Computed values

compound	system	functional	remark	result
β-Si3N4(0001) with 6.0 Cl and 6.0 NH per nm²	HfCl4 adsorbed, 1.50 nm² cell	ωB97M-V//r²SCAN+rVV10	not checked against measurements	molecular E$_{ads}$, negative for exothermic adsorption -0.38 eV
a-HfO$_{2}$ with a surface OH coverage of 6.7 per nm²	reaction HfCl4 → HfCl3* + Cl* at a full inhibitor layer of pivalic acid (bound by tBuCOOH + OH* → C5H9O2* + H2O; 3.3 per nm²), less one molecule per cell,, 1.19 nm² supercell	r²SCAN+rVV10	not checked against measurements; in the adsorbed product the ligand only bridges to the surface; one patch of a glass that a learned potential made	ΔE, separated reactants → adsorbed products -2.03 eV
a-SiO$_{2}$ with a surface OH coverage of 4.1 per nm²	reaction O-H* + MoO2Cl2 → O-MoO2Cl* + HCl at a full inhibitor layer of (dimethylamino)dimethyl(3,3,3-trifluoropropyl)silane (bound by SiMe2(C2H4CF3)(NMe2) + H* → SiC5H10F3* + C2H7N; 2.1 per nm²), 1.45 nm² supercell	ωB97M-V//r²SCAN+rVV10	not checked against measurements; one patch of a glass that a learned potential made; the slab has a lower form	ΔE, separated reactants → adsorbed products 0.09 eV; overall energy change of reaction from isolated reactants to isolated products 0.41 eV
wurtzite CoO(0001) with 5.7 bridging OH per nm² (a model of cobalt's native oxide), carrying the product of Ru(dmbd)(CO)3 → Ru(dmbd)(CO)2* + CO	reaction Ru(dmbd)(CO)2* + H2 → RuH(CO)2(dmbd·H)*, 1.40 nm² cell, gas at 10 Pa	transition-state theory on r²SCAN+rVV10	not checked against measurements	log₁₀ of the Arrhenius prefactor for the surface reaction starting from the adsorbed state, in s⁻¹, at 250 °C 10.5; log10 of the rate constant from the adsorbed state in s⁻¹ at 250 °C -3.0
clean (110) surface of tungsten	reaction Hf(NMe2)4 → C8H23HfN4* + H* (by C-H scission; Hf(NMe2)4 = tetrakis(dimethylamido)hafnium) at a full inhibitor layer of diethyl disulfide (bound by Et2S2 → 2 C2H5S*; 2.7 per nm²), less one molecule per cell,, 1.48 nm² supercell	r²SCAN+rVV10	not checked against measurements; an unconfirmed saddle	TS energy relative to separated reactants -0.29 eV; energy barrier with respect to the adsorbed state 0.62 eV; change in transition-state energy due to the inhibitor (inhibited − uninhibited, most favorable site on each) 3.32 eV
clean (111) surface of copper	reaction [C4H7O2]* + Hf(NMe2)4 → NMe2* + [C4H7O2]Hf(NMe2)3* (Hf(NMe2)4 = tetrakis(dimethylamido)hafnium) at a full inhibitor layer of butanoic acid (bound by nPrCOOH → C4H7O2* + ½ H2; 6.1 per nm²), less one molecule per cell,, 1.48 nm² periodic slab, gas held at 10 Pa	transition-state theory on r²SCAN+rVV10	not checked against measurements; with estimated vibrations	log₁₀ of the Arrhenius prefactor for the surface reaction starting from the adsorbed state, in s⁻¹, at 250 °C 9.9; log10 of the rate constant from the adsorbed state in s⁻¹ at 250 °C -13.3
amorphous Al$_{2}$O$_{3}$ with 7.2 OH per nm² after the reaction O-H* + Mo(PhEt)2 → O-Mo(PhEt)(PhEt·H)*	H2 adsorbed, 2.22 nm² supercell	r²SCAN+rVV10	not checked against measurements; one patch of a glass that a learned potential made; the slab has a lower form	molecular E$_{ads}$, negative for exothermic adsorption -0.06 eV
amorphous WO$_{3}$ with 4.1 OH/nm² (model of the native oxide on W)	H2O adsorbed on a full inhibitor layer of ethanol (bound by EtOH + OH* → C2H5O* + H2O; 3.4 per nm²), 1.46 nm² periodic slab, gas held at 10 Pa	transition-state theory on ωB97M-V//r²SCAN+rVV10	r2SCAN+rVV10 missed its lab check on layers' densities and losses; one patch of a glass that a learned potential made	log10 of the equilibrium fractional coverage of the molecular (non-dissociated) precursor state at 250 °C, ignoring its reactions -7.8
bare Mo(110) versus β-Si3N4(0001) with 6.0 Si-H and 6.0 NH per nm²	initial uptake of MoCl5 with no inhibitor, gas-phase precursor at a pressure of 10 Pa	transition-state theory on rev-vdW-DF2//r²SCAN+rVV10 (no better than guessing on published processes)	this method missed its lab check on sticking probabilities; first steps on ideal surfaces, not a film's selectivity; this approach missed its lab check on selectivity; uptake on H-terminated Si3N4 is rough; uptake on Mo(110) may be too high	lg of the Mo(110)/H-terminated Si$_{3}$N$_{4}$ uptake rate ratio at 250 °C 10.7; lg of the Mo(110)/H-terminated Si$_{3}$N$_{4}$ uptake rate ratio at 400 °C 9.2; lg of the Mo(110)/H-terminated Si$_{3}$N$_{4}$ uptake rate ratio at 550 °C 8.2
2×1-reconstructed Si(100) with both atoms of each dimer terminated by one Cl apiece	reaction SnCl4 → SnCl3* + Cl* (opening one of the surface's Si-Si bonds), 1.18 nm² supercell	r²SCAN+rVV10	not checked against measurements	ΔE, separated reactants → adsorbed products 1.15 eV
clean (100)-oriented TiN surface	reaction [C5H7O2]* + Ru(cymene)(chd) → [C5H7O2]Ru(cymene)* + chd (Ru(cymene)(chd) = (1,3-cyclohexadiene)(p-cymene)ruthenium) at a full inhibitor layer of acetylacetone (enol) (bound by Hacac → C5H7O2* + ½ H2; 3.4 per nm²), less one molecule per cell,, 1.78 nm² periodic slab, gas held at 10 Pa	transition-state theory on rev-vdW-DF2//r²SCAN+rVV10	not checked against measurements; a higher saddle may lie on the way; a spectator ligand has slipped on or left its metal; from a constrained structure, not a true saddle; its electronic state is in doubt; with estimated vibrations	log10(net TOF / s⁻¹) at 150 °C, without competing reactions -32.0; log10(net TOF / s⁻¹) at 250 °C, without competing reactions -26.4; log10(net TOF / s⁻¹) at 350 °C, without competing reactions -22.5
pristine C54-TiSi$_{2}$(001)	reaction MoO2Cl2 → MoOCl2* + O* at a full inhibitor layer of ethanol (bound by EtOH → C2H5O* + H*; 5.1 per nm²), 1.57 nm² periodic slab, gas held at 10 Pa	transition-state theory on r²SCAN+rVV10	not checked against measurements; from a constrained structure, not a true saddle; the inhibitors move aside, over an unknown barrier; the product can fall back, so it assumes a further step that takes 1 s; the slab has a lower form; the top may be a constrained point on the way into the layer; with estimated vibrations	log10(net TOF / s⁻¹) at 250 °C, without competing reactions 0.2; log10(net TOF / s⁻¹) at 400 °C, without competing reactions -0.3